Simulation summary

When an In atom (bonded to 5 O at 2.00 to 2.48 Å) in amorphous InGaZnO<sub>4</sub> cooled from the melt at 270 K/ps (pristine structure from quench run 6) is calculated with r²SCAN (remark: such values missed their lab check, which had only other elements; a learned potential made the glass), the ¹¹⁵In nuclear quadrupole coupling constant (C_Q) is 366 MHz and the asymmetry η<sub>Q</sub> of the quadrupole coupling tensor is 0.13.